{"formula": "MnSiO3", "sg": "C2/c", "experiment": "MnSiO3 (rhodonite, P-1): refractive index = 1.733 (at 589 nm), size of the birefringence = 0.013 (single crystal, at 589 nm)", "xc": "r²SCAN+U shifted to the HSE06 gap", "refractive index at long wavelengths": 1.71, "electronic permittivity": 2.93, "refractive index at 589 nm": 1.73, "birefringence at long wavelengths": 0.028, "birefringence at 589 nm": 0.029, "Abbe number": 56}
{"formula": "VFeO3", "sg": "P21/c, monoclinic", "xc": "r²SCAN+U", "bulk modulus [GPa]": 164}
{"formula": "PdRhZr2", "sg": "Pmc21, orthorhombic", "xc": "DFT-r2SCAN", "unscreened plasma energy of free electrons [eV]": 3.02, "least unscreened plasma energy over polarisations [eV]": 2.75, "lowest plasmon [eV]": 14.41, "sunlight absorbed by an opaque piece [%]": 44, "daylight through a 10 nm film [%]": 24, "width of hyperbolic range [eV]": 0.00}
{"formula": "Pt4PdBa2As3", "sg": "P-4m2, tetragonal", "xc": "DFT-r2SCAN", "colour CIELAB (L*)": 74, "colour CIELAB (a*)": -7, "colour CIELAB (b*)": 3, "colour CIELAB (C*)": 8}
{"formula": "La2Mg4IrPd", "sg": "Amm2", "xc": "DFT-r2SCAN", "states at Fermi level with spin-orbit coupling [per eV per atom]": 0.58}
{"formula": "CoPd3In2Se6", "sg": "P-3m1", "xc": "DFT-r2SCAN", "mean interband ε2 from 800 to 2500 nm": 25}
{"formula": "TlH2PO4", "sg": "P21/c", "xc": "DFT-r2SCAN", "mean electron mass [m_e]": 0.98}
{"formula": "Ga2Ca4Ge5", "sg": "P2/m, monoclinic", "xc": "DFT-r2SCAN", "field gradient Vzz (Ga) [×10²¹ V/m²]": 5.52, "field gradient's asymmetry (Ga)": 0.95, "quadrupole coupling size (Ga) [MHz]": 22.8, "highest NQR line (Ga) [MHz]": 13.0}